Simulation summary

We ran DFT (PBEsol) on W2MoSi6 (space group C222) (biaxial ε∥ = -0.75%, (001) plane) (remark: without LO-TO splitting) and found that its highest Γ-point phonon frequency is 422 1/cm.